| Formula | Space group | Functional | Wavelength (dip in reflectance) [nm] | Reflectance (dip in reflectance) [%] |
|---|---|---|---|---|
| Sr2Pt4ZnSb3 | P-4m2 | r2SCAN meta-GGA | 410 | 34 |
| Ta2IrTe6 | C2/m | r2SCAN+rVV10 | 640 | 32 |
| fluorite-type CuAl2 | - | r2SCAN meta-GGA | 620 | 23 |
| Sr2PdSn2 | C2/m | r2SCAN meta-GGA | 720 | 43 |